Simulation summary

* first intermediate in the aqueous oxidation of the Ge-Si bond of GeH2(OH)-SiH3 (a cluster model of SiGe) by H2O2 with HCl, 3 further explicit waters, etchant at 1 mol/L, its parts already together, multistep oxidation; at this point: with the bond whole: ωB97M-V/SMD//B3LYP-D4 Wiberg bond order (WBO) of the germanium–silicon bond to the leaving group 0.58, intrinsic atomic orbital partial charge on the central germanium atom 0.36 e, partial charge on the leaving silicon from intrinsic atomic orbital analysis 0.76 e
* LaF₃(0001), ligand transfer F* + AlCl(CH3)2 → Cl* + AlF(CH3)2, which hands Cl to a top La atom (originally bonded to 9 F; already with 1 Cl in place of as many F), 1.33 nm² cell: r²SCAN+rVV10 (remark: not checked against measurements) energy of the most stable bound state found, relative to the separated reactants -2.31 eV
* alpha-cristobalite SiO₂ (101) surface carrying 4.9 × 10¹⁴ single silanols/cm², band of the Mo-N stretch of N bonded to C and Mo (mixed with the C-N stretch of N bonded to C and Mo; rock of CH3 bonded to C; one mode per cell) at the reacting site after the step O-H* + Mo(NtBu)2(NMe2)2 → O-Mo(NtBu)2(NMe2)* + HNMe2, 1.6 nm² cell: PBEsol (remark: the product may have lower forms) d_avg of the bonds involved in the stretching mode 1.784 angstrom
* TS for inward diffusion of O at Ru(101̄0), the most weakly bound atom of an adsorbed layer of 14.4 O atoms/nm² (10 per cell), with the others left on the surface, between its most stable site on the surface and that up to 2.15 Å deep: rev-vdW-DF2 signed vertical distance of O above the clean slab's top atoms -0.41 angstrom, closest oxygen–ruthenium contact distance 1.98 angstrom, distance d(O–O) to the nearest O 2.37 angstrom, nearest-neighbor O–O distance between this atom and the rest of the layer 2.37 angstrom, partial charge on O from Bader analysis -0.96 e